crystal  space group  system  theory  result
Li5ScN2Te  P4/mmm  neutral Sc interstitial, 36-atom cell  LDA  density of states within about 0.4 eV of the Fermi level 0.202 states/eV per atom
TiZr₂HfO₈  P-42m  neutral vacancy on the O sublattice (4-fold site), 24-atom host supercell  PBE  largest shift of a host atom 0.127 Å
GaInTe₂  R-3m  Cd dopant on an In site, 1 of 7 replaced  r2SCAN  lattice constant a 4.296 Å; lattice constant c 20.77 Å; mean distance from the doped site to its 6 nearest neighbours 3.038 Å; change in volume per atom -0.611 %
Al₅Rh₂  P6₃/mmc  -  PBEsol  density of states within about 0.4 eV of the Fermi level 0.173 states/eV per atom
TiKPBr  R3m  -  LDA  net moment 0.25 μB/atom
In₃AgNi(11-20) slab  P3m1  4.6 Å thick  PBE  calculated band gap 0.00 eV
VNbO4  Imm2  (100) surface, 6.0 Å film  optB88-vdW  work function 4.34 eV
ZrHfGe₂O₈  I-4  N dopant on an O site (site 2 of 2), 1 of 16 replaced  r2SCAN+rVV10  calculated widest gap near the Fermi level 2.430 eV; calculated gap between filled and empty levels 1.664 eV